DFT results

compound & space group & case & functional & remark & result & measured \\
\hline
tetragonal PdPb$_{2}$ & I4/mcm & (101) facet, 11.3-Å-thick slab & DFT-PBE & - & work function 3.98 eV & - \\
monoclinic W$_{2}$MoCrN$_{4}$ & Cm & neutral nitrogen vacancy (next to 3 Cr and 3 W), cell size N$_{atoms}$ = 24 & DFT-PBEsol & doubtful & density of states within about 0.4 eV of the Fermi level 0.508 states/eV per atom & - \\
rhombohedral K$_{2}$Bi$_{3}$Pb & R-3m & - & DFT-r2SCAN & doubtful: the k-mesh, or the interpolation on it, may be too coarse & density of states within about 0.4 eV of the Fermi level 0.339 states/eV per atom & - \\
monoclinic InGa$_{2}$ScO$_{6}$ & Cm & - & DFT-r2SCAN & - & calculated band gap 3.05 eV & - \\
monoclinic YCI & C2/m & freestanding sheet, 1 layer thick & vdW-DF-cx & - & calculated band gap 0.00 eV & bulk YCI (C2/m): band gap = 0 eV (a metal, no gap) \\
orthorhombic IrNiGeSi & Pmm2 & (110) facet, 6.8-Å-thick slab & DFT-PBEsol & - & surface energy 1.18 J/m² & - \\
rhombohedral CdPSe$_{3}$ & R-3 & - & DFT (LDA) & - & calculated smallest direct gap 1.318 eV & - \\
Ag2PdO2 & Immm & - & DFT-PBE & - & calculated band gap 0.00 eV & - \\
tetragonal PtZnO$_{2}$ & P4/nmm & freestanding sheet, layer count 3 & rev-vdW-DF2 & doubtful: the result may have an error that comes from the set-up or the analysis & mean electron mass 0.17 electron masses & - \\
monoclinic ordered Si$_{1.5}$Ge$_{1.5}$N$_{4}$ & Pm & - & HSE03 & - & calculated widest gap near the Fermi level 4.627 eV; calculated gap between filled and empty levels 4.627 eV & - \\
trigonal TiSnS$_{3}$Se & P3m1 & neutral oxygen in an interstitial position, in-plane strain: +1.6% biaxial, plane: (0001), cell size: 24 atoms, μ$_{i}$ = μ$_{i}$(pure element) & r2SCAN+D3(BJ)-ATM & doubtful: it includes the strain energy of another functional's geometry & defect formation energy -1.00 eV & - \\
monoclinic In$_{2}$Ga$_{3}$AlAs$_{6}$ & Pm & germanium dopant on a gallium site (site 1 of 3), on 1 of 6 sublattice sites & r2SCAN+rVV10 & doubtful: it includes the strain energy of another functional's geometry & substitution energy 1.49 eV & - \\
trigonal ordered Ge$_{0.25}$Si$_{0.75}$ & P3m1 & neutral silicon-on-germanium antisite, 36-site supercell, μ_Ge at the Ge-rich limit & DFT-PBE & - & defect formation energy -0.14 eV & - \\
trigonal Ga$_{2}$NAs & P3m1 & neutral gallium vacancy (3-fold site), cell size N$_{atoms}$ = 36 & DFT-PBEsol & - & density of states within about 0.4 eV of the Fermi level 0.153 states/eV per atom & - \\
trigonal ordered Ga$_{0.75}$Al$_{0.25}$N & P3m1 & - & DFT-PBEsol & - & volume 11.1 Å³ per atom & - \\
α-Sn & Fd-3m & (111) surface, 11.3 Å film, hydrogen-capped & DFT-PBE & - & density of states within about 0.2 eV of the Fermi level 0.028 states/eV per atom; surface energy relative to the bulk and H2 molecules 0.393 J/m² & - \\